{"compound": "4H-SiC", "space_group": "No. 186", "system": "complex of a vanadium-on-Si substitution and a Mg-on-Si substitution, 4H polytype, charge -1, Cs symmetry, local vibrational mode: the 3rd highest of 5, mostly of atoms other than the defect's Mg, in a phonon gap", "method": "RPBE at r2SCAN's lattice", "remark": "its lab check passed, but had no case like this; the structure may be metastable in r2SCAN", "harmonic wavenumber [cm-1]": 702}
{"compound": "H2O on EtCp-precovered Rh(211) (1.7 EtCp/nm²)", "system": "1.78 nm² of surface per periodic cell", "method": "optB88-vdW//rev-vdW-DF2", "remark": "the same calculation in rev-vdW-DF2 missed its lab check on clean surfaces", "adsorption energy (negative if bound) [eV]": -0.62}
{"compound": "InGaZnO4", "space_group": "No. 10", "system": "Li–Li complex (Li_Zn–Li_Zn), ordered-cation model, N↑ − N↓ equivalent to 0 μB at q = 0 and 1 μB at q = -1, q = -1 not in its lowest-energy configuration but a metastable one", "method": "HSE06", "mass-weighted displacement ΔQ between the charge states (0/-1) [amu^½ Å]": 6.76, "largest displacement of an atom between the charge states (0/-1) [Å]": 1.15}
{"compound": "ordered Hf0.5Zr0.5O2", "space_group": "No. 7", "system": "H–vacancy complex (H_i–Va_O), O position, neighbour shell 1 Hf + 2 Zr averaging 2.11 Å, spin moment 0 μB at q = -1, 1 μB at q = -2, metastable at q = -1", "method": "DD-r2SCAN + one-dimensional multiphonon theory with HSE06 coupling", "remark": "a lower electronic state was found; such values missed their lab check badly, and real capture can be far faster", "direct multiphonon capture cross-section at 300 K (electron capture at charge -1) [cm²]": 2.3e-16}
{"compound": "reaction Ru(cymene)(tmm)* → Ru(cymene)* + tmm* on Ru(0001) precovered with 5.0 H per nm²", "system": "1.59 nm² cell, cymene: p-cymene, tmm: trimethylenemethane", "method": "r2SCAN+rVV10//rev-vdW-DF2", "remark": "the same calculation in rev-vdW-DF2 missed its lab check on clean surfaces' barriers; the search may have missed a lower arrangement of the layer; DFT didn't follow the whole path", "activation barrier from the adsorbed reactant [eV]": 1.02}
{"compound": "near-interface oxygen vacancy in a-SiO2/a-InGaZnO4, structural model 2", "system": "a-InGaZnO4 side of interface 1, d = 1.2 Å", "method": "HSE06", "remark": "one site in one model; one charge is only metastable; the defect moves or rebonds away from this site; an unsure charge correction; a lower structure may be missing; this method missed its lab check", "transition level above valence band of amorphous InGaZnO4 (+2/+1) [eV]": 5.69, "transition level above valence band of amorphous InGaZnO4 (+2/0) [eV]": 3.91}
{"compound": "Ti(0001) + 3.4 Cl nm⁻² (terrace)", "system": "etch step *TiCl3 + *Cl → TiCl4(g) (the Ti is an adatom, and takes Cl from the terrace), simulation cell with a 1.19 nm² cross-section parallel to the surface", "method": "r2SCAN+rVV10", "remark": "r2SCAN+rVV10's magnetism here may be an artefact", "zero-point correction to the reaction energy (to the separated products) [eV]": 0.01}
{"compound": "non-crystalline In–Ga–Zn oxide with [In]:[Ga]:[Zn] = 10:1:1", "system": "O atom (neighbours In at 2.08 Å (which has 3 O), In at 2.12 Å (5 O), In at 2.26 Å (5 O), In at 2.52 Å (6 O); 2.87 Å from the defect) at an O vacancy (charge 0; the missing O was bonded to 4 In; nearest metals In at 1.4 Å, In at 2.1 Å, In at 2.2 Å, In at 2.5 Å and In at 3.8 Å), broadening width 1 eV, energies corrected to reproduce the experimental peak in ZnO", "method": "r2SCAN with half a core hole", "remark": "not checked against measurements; a learned potential made the glass; it may ionize in a larger cell", "peak cross-section of the O K-edge absorption (1st of 3 peaks) [Mb]": 0.78, "peak cross-section of the O K-edge absorption (2nd of 3 peaks) [Mb]": 1.17, "peak cross-section of the O K-edge absorption (3rd of 3 peaks) [Mb]": 0.87}
{"compound": "a-InGaO (In:Ga = 1:1)", "system": "In atom (bonded to 6 O; to 5 O without the defect; 2.55 Å from the defect) at interstitial H (charge -1; as a hydroxyl; nearest metals Ga at 2.4 Å, In at 2.5 Å, In at 2.6 Å, Ga at 2.6 Å and Ga at 2.8 Å)", "method": "HSE06 on r2SCAN geometries", "remark": "such values missed their lab check, which had only other elements; a learned potential made the glass; it may ionize in a larger cell; metals trap two of the electrons, and in HSE06 such forms are almost never as stable as charge +1; includes a lasting rearrangement of the glass", "quadrupole coupling C_Q of ¹¹⁵In [MHz]": 175}
{"compound": "a-InZnO (In:Zn = 1:2)", "system": "Zn atom (bonded to 4 O at 1.89 to 2.03 Å) (the higher in coupling of 2 such), quenched, defect-free, sample ID 7", "method": "HSE06 on r2SCAN geometries", "remark": "such values missed their lab check; a learned potential made the glass; the sign means little, as η is near 1", "quadrupole coupling C_Q of ⁶⁷Zn [MHz]": -17.2}
{"compound": "Ir growth on Ir(211) by thermal ALD with alternating (EtCp)Ir(cod) and NH3 pulses", "system": "doses: 10 Pa for 2 s then 100 Pa for 10 s, with 5 s purges, cod: 1,5-cyclooctadiene", "method": "a mean-field microkinetic model on optB88-vdW//rev-vdW-DF2 (worse than guessing on published processes)", "remark": "this model missed its lab check; every site acts as a step edge in the model; the precursor already loosens a ligand as it lands; the model has no sink for the precursor's carbon, so any that stays limits growth; near this end, the cycles swing, perhaps falsely, and their mean is taken", "lowest temperature of the ALD window (scanned from 50 to 400 °C) [°C]": 375}
{"compound": "gas-phase dissociative ionization e⁻ + SnMe(NMe2)3 → SnMe(NMe2)2 + NMe2⁺ (rearranged) + 2 e⁻", "method": "B2GP-PLYP-D3(BJ)//ωB97X-D3(BJ)", "remark": "not checked against measurements", "thermochemical threshold energy at 0 K [eV]": 8.28}
{"compound": "WCl5⁻ formation by DEA to WCl5(py) with loss of pyridine in the gas phase", "system": "py: pyridine", "method": "PBE0-D3(BJ)//ωB97X-D3(BJ)", "remark": "not checked against measurements", "thermochemical threshold energy at 0 K [eV]": -1.99}
{"compound": "amorphous SiO2 with 4.1 OH per nm²", "system": "etch step (*O)SiF3 + H(g) → *OH + SiF3(g) (H• breaking the last Si-O back bond, from the O side; once the site has reacted with 2 HF), at a site with one Si that starts bonded to F at 1.56, F at 1.57, F at 1.57 and O at 1.60 Å, whose 1.60 Å bond breaks, 1.45 nm² cell", "method": "rev-vdW-DF2//r2SCAN+rVV10", "remark": "not checked against measurements; one patch of a glass that a learned potential made; one site of one small amorphous model; the surface is metastable, as it has a lower form", "adsorption energy before reaction (negative if bound) [eV]": -0.08, "reaction energy (from the separated reactants to the separated products) [eV]": 0.49}
{"compound": "Ni3Si", "space_group": "Pm-3m", "system": "S migration by the interstitial mechanism, at the highest saddle for diffusion in three dimensions, S next to 6 Ni, host Ni displaced off the lattice sites", "method": "r2SCAN", "remark": "rough, from a coarse k-mesh", "relaxation volume [Å³]": 23.4}
{"compound": "gaseous Ge(SiCl3)Cl3", "system": "name: trichloro(trichlorosilyl)germane", "method": "binary-encounter-Bethe (BEB) theory on G0W0 levels//ωB97X-D3(BJ)", "remark": "not checked against measurements", "total electron-impact ionization cross section at 100 eV [Å²]": 24.1, "total electron-impact ionization cross section at 200 eV [Å²]": 18.4, "total electron-impact ionization cross section at 500 eV [Å²]": 10.5, "total electron-impact ionization cross section at 1000 eV [Å²]": 6.24}